Computed values

intermetallic YAu<sub>3</sub>Ga<sub>2</sub> (110) (space group No. 12), t<sub>film</sub> = 8.5 Å by mBEEF (remark: doubtful: it includes the strain energy of another functional's geometry) => surface energy 1.0 J/m²
intermetallic Rh<sub>3</sub>Ga (111) (space group No. 221), t<sub>film</sub> = 6.6 Å by DFT-PBEsol => surface energy 1.7 J/m²
ZrTiPt2Si2 (space group Pmc21), (010) surface, 7.4 Å film by rev-vdW-DF2 (remark: doubtful: it includes the strain energy of another functional's geometry) => surface energy 2.4 J/m²
Au8InSn2 (space group C2/m), (100) surface, 14.7 Å film by DFT-r2SCAN (remark: doubtful: it includes the strain energy of another functional's geometry) => surface energy 0.4 J/m²
CsTlO2 (space group R-3m), (11-20) surface, 7.1 Å film by WC (remark: doubtful: it includes the strain energy of another functional's geometry) => surface energy 0.3 J/m²
intermetallic LaCuIn<sub>3</sub> (100) (space group No. 107), t<sub>film</sub> = 6.8 Å by DFT-PBEsol => surface energy 1.0 J/m²
intermetallic SrY<sub>4</sub>In<sub>5</sub> (110) (space group No. 123), t<sub>film</sub> = 8.0 Å by DFT-PBEsol => surface energy 0.9 J/m²
ScRh6Ga5 (space group Cmmm), (010) surface, 6.4 Å film by PET-OMat-S (machine-learned potential) => surface energy 1.3 J/m²